Simulation summary

r2SCAN+rVV10 shifted to the HSE06 gap run on Br8La2Sr (C2/m, No. 12) finished: direct absorption onset at α = 1 μm⁻¹ = 4.51 eV, computed absorption edge offset above Eg = 0.18 eV, direct absorption onset at α = 10 μm⁻¹ = 4.88 eV, direct absorption coefficient at 589 nm = 0.00 per μm, theoretical maximum power conversion efficiency of a 0.5 μm thick solar cell from direct absorption = 0.0 %
r2SCAN shifted to the HSE06 gap run on Pr4Ga2O9 (P21/c) (remark: 4f levels left out) finished: direct absorption onset at α = 1 μm⁻¹ = 5.22 eV, computed absorption edge offset above Eg = 0.07 eV, direct absorption onset at α = 10 μm⁻¹ = 6.07 eV, direct absorption coefficient at 589 nm = 0.00 per μm, theoretical maximum power conversion efficiency of a 0.5 μm thick solar cell from direct absorption = 0.0 %